Formula; Symmetry; Functional; Remark; Formation energy per atom [eV/atom]
orthorhombic ScLuTa₂O₈; Imm2; DFT-PBE; -; -3.21
orthorhombic TaMo₃S₈; Pmm2; PBE+D3(BJ); -; -1.04
tetragonal FeMnCdPb; P4mm; DFT-PBEsol; -; 0.51
trigonal Ta₂WC₃; P3̄m1; MS2; doubtful: it includes the strain energy of another functional's geometry; -0.26